First-principles data

Q: What does r²SCAN ΔSCF on r²SCAN+rVV10 geometries give for an N atom (in C10H24N3W; bonded to 2 C and W, and to Hf of the surface) of the adsorbed product of the step O-H* + W(NtBu)2(NMe2)2 → O-W(NtBu)2(NMe2)* + HNMe2 on hydroxylated monoclinic HfO2(-111), with 2.3 terminal OH and 2.3 bridging OH per nm² (coverage 0.76 per nm²) (remark: its lab check passed, but had no case like this; the product may have lower forms)?
A: The core-level N 1s binding energy (from the vacuum level of the adsorbate-free surface, calibrated to one measured line) is 403.41 eV.

Q: What does PBEsol ΔSCF on r²SCAN+rVV10 geometries give for a surface N atom (bonded to 3 Si; 2.0 Å below the adsorbate-free surface's top heavy atom; N-Si 1.74 to 1.76 Å) beside intact adsorbed Hf(NMe2)4 on beta-Si$_{3}$N$_{4}$ (10-10) (clean surface) (adsorbate coverage of 0.76 per nm²) (remark: its lab check passed, but had no case like this; at best metastable, as a reacted form is lower; a bond of the surface opens)?
A: The core-level N 1s binding energy (from the vacuum level of the adsorbate-free surface, calibrated to one measured line) is 403.13 eV and the core-level N 1s binding-energy shift (relative to the substrate's own line) is -0.53 eV.